DFT results

Task: estimate the HSE06+rVV10 on r2SCAN+rVV10 geometries result for Pb adatom on a free-standing 1T-PtS₂ monolayer with a nearest-neighbour S divacancy across the layer, one vacancy in the top and one in the bottom face (remark: not checked against measurements; the empty opening is metastable).
Answer: barrier to cross the sheet from its landing position 1.82 eV

Q: What does rev-vdW-DF2 give for single sodium adatom on suspended monolayer NbS₂ (1H polytype) without defects (remark: not checked against measurements)?
A: The barrier to cross the sheet from its landing position is 5.71 eV.

Task: estimate the rev-vdW-DF2 result for one Nb atom on free-standing monolayer 1H-NbS2 with two S vacancies, one in each face and as close as they can be (remark: not checked against measurements; a trap on the path costs more to leave).
Answer: barrier to cross the sheet from its landing position 1.51 eV

Q: What does r2SCAN+rVV10 give for one Ti atom on free-standing monolayer 1H-MoSe2 with one Mo vacancy (remark: not checked against measurements; the atom falls into the opening, which then holds it; leaving the opening costs more)?
A: The barrier to cross the sheet from its landing position is 0.00 eV.

Task: estimate the rev-vdW-DF2 on r2SCAN+rVV10 geometries result for Re single atom on a free-standing 1H-MoS₂ monolayer with a single O-for-S substitution in the top S layer (remark: not checked against measurements; a trap on the path costs more to leave; from below, a trap on the path costs more to leave).
Answer: activation energy for passing through the sheet from above, starting from the landing site 1.59 eV and Ea for penetration of the sheet from below, from the landing site 1.36 eV

Q: What does HSE06+rVV10 on r2SCAN+rVV10 geometries give for one Ga atom on a perfect, vacancy-free 1T-PtSe₂ ML sheet (freestanding) (remark: not checked against measurements; a trap on the path costs more to leave)?
A: The barrier to cross the sheet from its landing position is 1.44 eV.

Q: What does HSE06+rVV10 on r2SCAN+rVV10 geometries give for one antimony atom on an unsupported 1H-MoS₂ monolayer with two neighbouring columns of sulfur removed (remark: not checked against measurements; leaving the opening costs more)?
A: The barrier to cross the sheet from its landing position is 2.05 eV.

Q: What does RPBE on r2SCAN+rVV10 geometries give for lone Zr atom on a substrate-free h-BN monolayer having a single vacancy at an B site (remark: not checked against measurements; leaving the opening costs more)?
A: The barrier to cross the sheet from its landing position is 2.16 eV.

Q: What does RPBE-D3(0) on r2SCAN+rVV10 geometries give for one Cl atom on free-standing monolayer h-BN with a divacancy (remark: r2SCAN+rVV10 missed the one such barrier measured; bonds of the sheet break open; only between two bound sites, not for getting free; leaving the opening costs more; partly strain, at r2SCAN+rVV10's lattice constant)?
A: The Ea for sheet penetration from the landing site is 1.01 eV.

Task: estimate the HSE06-D3(BJ) on r2SCAN+rVV10 geometries result for a single Br atom on freestanding graphene with one C monovacancy (remark: r2SCAN+rVV10 missed the one such barrier measured; the atom probably desorbs more easily than it passes; partly strain, at r2SCAN+rVV10's lattice constant).
Answer: Ea for sheet penetration from the landing site 5.33 eV

Q: What does RPBE on r2SCAN+rVV10 geometries give for a single Cu atom on unsupported pristine monolayer hexagonal BN at 2% equibiaxial tensile strain (remark: not checked against measurements)?
A: The barrier to cross the sheet from its landing position is 6.32 eV.

Task: estimate the r2SCAN+rVV10 result for free-standing h-BN monolayer with one six-membered ring removed, plus one Fe adatom (remark: not checked against measurements; the atom falls into the opening, which then holds it; leaving the opening costs more).
Answer: barrier to cross the sheet from its landing position 0.00 eV

Q: What does HSE06+rVV10 on r2SCAN+rVV10 geometries give for single Ag atom on freestanding pristine monolayer GaSe (remark: not checked against measurements)?
A: The barrier to cross the sheet from its landing position is 1.32 eV.

Q: What does rev-vdW-DF2 on r2SCAN+rVV10 geometries give for single Y atom on freestanding 1T-PtSe₂ monolayer with one Se vacancy in the top Se layer (remark: not checked against measurements; from below, a trap on the path costs more to leave; leaving the opening costs more)?
A: The activation energy for passing through the sheet from above, starting from the landing site is 1.65 eV and the Ea for penetration of the sheet from below, from the landing site is 0.34 eV.

Task: estimate the r2SCAN+rVV10 result for GaS monolayer, free-standing, with one top-side S point vacancy and one Co atom (remark: not checked against measurements; a trap on the path costs more to leave; from below, a trap on the path costs more to leave; leaving the opening costs more).
Answer: activation energy for passing through the sheet from above, starting from the landing site 1.44 eV and Ea for penetration of the sheet from below, from the landing site 0.45 eV

Task: estimate the HSE06+rVV10 on r2SCAN+rVV10 geometries result for K single atom on a free-standing 1H-WS₂ monolayer with a single O-for-S substitution in the top S layer (remark: not checked against measurements).
Answer: activation energy for passing through the sheet from above, starting from the landing site 10.81 eV and Ea for penetration of the sheet from below, from the landing site 10.35 eV